Compound; Space group; Theory; Result
CsSrI3; Pnma; HSE06; calculated least direct gap 5.09 eV
monoclinic MgGeO₂(OH)₂; P2₁, monoclinic; HSE06+D3; "calculated least direct gap 5.71 eV; density 4.43 g/cm³; energy above competing phases 38 meV/atom"
orthorhombic AlSnTaO₆; P2₁2₁2, orthorhombic; r2SCAN+rVV10; calculated least direct gap 4.01 eV
orthorhombic Mg₃TiO₅; Cmcm, orthorhombic; r2SCAN; calculated least direct gap 3.32 eV
orthorhombic FeAsTe; P2₁2₁2, orthorhombic; HSE06; calculated least direct gap 1.54 eV
monoclinic BaBi₂SnS₆; C2/c, monoclinic; r2SCAN; calculated least direct gap 1.75 eV
monoclinic Na₂SnRuO₆; P2₁/c, monoclinic; HSE06; calculated least direct gap 0.89 eV
Al5O3N3; Pmm2; HSE06; calculated least direct gap 5.18 eV